Computed values

When YAg2ScO4 in #164 is calculated with r2SCAN, the lattice vibrational free energy at 50 K is 53 meV/atom, the lattice vibrational free energy at 100 K is 50 meV/atom, the lattice vibrational free energy at 200 K is 36 meV/atom, the lattice vibrational free energy at 298 K is 13 meV/atom, the lattice vibrational free energy at 600 K is -95 meV/atom and the lattice vibrational free energy at 1000 K is -295 meV/atom.
When Ba3AlF9 in #62 is calculated with r2SCAN, the lattice vibrational free energy at 50 K is 45 meV/atom, the lattice vibrational free energy at 100 K is 42 meV/atom, the lattice vibrational free energy at 200 K is 26 meV/atom, the lattice vibrational free energy at 298 K is 1 meV/atom, the lattice vibrational free energy at 600 K is -116 meV/atom and the lattice vibrational free energy at 1000 K is -328 meV/atom.
We ran r2SCAN on AgMg2InS4 in #8 and found that its lattice vibrational free energy at 50 K is 38 meV/atom, its lattice vibrational free energy at 100 K is 33 meV/atom, its lattice vibrational free energy at 200 K is 15 meV/atom, its lattice vibrational free energy at 298 K is -14 meV/atom, its lattice vibrational free energy at 600 K is -142 meV/atom and its lattice vibrational free energy at 1000 K is -372 meV/atom.
When Cu3TaTe3S in #160 is calculated with r2SCAN+rVV10, the lattice vibrational free energy at 50 K is 27 meV/atom, the lattice vibrational free energy at 100 K is 22 meV/atom, the lattice vibrational free energy at 200 K is -1 meV/atom, the lattice vibrational free energy at 298 K is -35 meV/atom, the lattice vibrational free energy at 600 K is -181 meV/atom and the lattice vibrational free energy at 1000 K is -436 meV/atom.
We ran r2SCAN+rVV10 on ordered MoSe0.5S1.5 in #156 and found that its lattice vibrational free energy at 50 K is 50 meV/atom, its lattice vibrational free energy at 100 K is 49 meV/atom, its lattice vibrational free energy at 200 K is 38 meV/atom, its lattice vibrational free energy at 298 K is 19 meV/atom, its lattice vibrational free energy at 600 K is -79 meV/atom and its lattice vibrational free energy at 1000 K is -267 meV/atom.
When CH3NH3AsO2·H2O in #4 is calculated with r2SCAN+rVV10, the lattice vibrational free energy at 50 K is 218 meV/atom, the lattice vibrational free energy at 100 K is 217 meV/atom, the lattice vibrational free energy at 200 K is 210 meV/atom, the lattice vibrational free energy at 298 K is 198 meV/atom, the lattice vibrational free energy at 600 K is 144 meV/atom and the lattice vibrational free energy at 1000 K is 35 meV/atom.
When BiFe2InO6 in R3 is calculated with r2SCAN+U, the lattice vibrational free energy at 50 K is 58 meV/atom, the lattice vibrational free energy at 100 K is 56 meV/atom, the lattice vibrational free energy at 200 K is 46 meV/atom, the lattice vibrational free energy at 298 K is 28 meV/atom, the lattice vibrational free energy at 600 K is -66 meV/atom and the lattice vibrational free energy at 1000 K is -247 meV/atom.
We ran r2SCAN on Pb2Cu(BO3)2 in #14 and found that its lattice vibrational free energy at 50 K is 82 meV/atom, its lattice vibrational free energy at 100 K is 79 meV/atom, its lattice vibrational free energy at 200 K is 67 meV/atom, its lattice vibrational free energy at 298 K is 47 meV/atom, its lattice vibrational free energy at 600 K is -45 meV/atom and its lattice vibrational free energy at 1000 K is -221 meV/atom.
When Ti2AlC in #166 is calculated with r2SCAN, the lattice vibrational free energy at 50 K is 64 meV/atom, the lattice vibrational free energy at 100 K is 63 meV/atom, the lattice vibrational free energy at 200 K is 56 meV/atom, the lattice vibrational free energy at 298 K is 40 meV/atom, the lattice vibrational free energy at 600 K is -44 meV/atom and the lattice vibrational free energy at 1000 K is -211 meV/atom.
When Zn3In2Te6 in #146 is calculated with r2SCAN+rVV10, the lattice vibrational free energy at 50 K is 20 meV/atom, the lattice vibrational free energy at 100 K is 13 meV/atom, the lattice vibrational free energy at 200 K is -15 meV/atom, the lattice vibrational free energy at 298 K is -55 meV/atom, the lattice vibrational free energy at 600 K is -221 meV/atom and the lattice vibrational free energy at 1000 K is -501 meV/atom.
We ran r2SCAN on Ca3AlP3 in #62 and found that its lattice vibrational free energy at 50 K is 41 meV/atom, its lattice vibrational free energy at 100 K is 39 meV/atom, its lattice vibrational free energy at 200 K is 25 meV/atom, its lattice vibrational free energy at 298 K is 2 meV/atom, its lattice vibrational free energy at 600 K is -110 meV/atom and its lattice vibrational free energy at 1000 K is -318 meV/atom.
We ran r2SCAN+U on CsTiF4 in #129 and found that its lattice vibrational free energy at 50 K is 43 meV/atom, its lattice vibrational free energy at 100 K is 39 meV/atom, its lattice vibrational free energy at 200 K is 21 meV/atom, its lattice vibrational free energy at 298 K is -7 meV/atom, its lattice vibrational free energy at 600 K is -131 meV/atom and its lattice vibrational free energy at 1000 K is -354 meV/atom.
We ran r2SCAN on ordered Ga0.5Al0.5O in #166 and found that its lattice vibrational free energy at 50 K is 76 meV/atom, its lattice vibrational free energy at 100 K is 74 meV/atom, its lattice vibrational free energy at 200 K is 67 meV/atom, its lattice vibrational free energy at 298 K is 54 meV/atom, its lattice vibrational free energy at 600 K is -22 meV/atom and its lattice vibrational free energy at 1000 K is -177 meV/atom.
When Ag3TaSe3S in #160 is calculated with r2SCAN+rVV10, the lattice vibrational free energy at 50 K is 25 meV/atom, the lattice vibrational free energy at 100 K is 18 meV/atom, the lattice vibrational free energy at 200 K is -8 meV/atom, the lattice vibrational free energy at 298 K is -46 meV/atom, the lattice vibrational free energy at 600 K is -204 meV/atom and the lattice vibrational free energy at 1000 K is -473 meV/atom.
When MgGe(BO3)2 in #148 is calculated with r2SCAN, the lattice vibrational free energy at 50 K is 107 meV/atom, the lattice vibrational free energy at 100 K is 107 meV/atom, the lattice vibrational free energy at 200 K is 103 meV/atom, the lattice vibrational free energy at 298 K is 94 meV/atom, the lattice vibrational free energy at 600 K is 38 meV/atom and the lattice vibrational free energy at 1000 K is -85 meV/atom.
We ran r2SCAN+rVV10 on ordered Mg0.5Cd0.5Te in #6 and found that its lattice vibrational free energy at 50 K is 22 meV/atom, its lattice vibrational free energy at 100 K is 15 meV/atom, its lattice vibrational free energy at 200 K is -13 meV/atom, its lattice vibrational free energy at 298 K is -53 meV/atom, its lattice vibrational free energy at 600 K is -217 meV/atom and its lattice vibrational free energy at 1000 K is -495 meV/atom.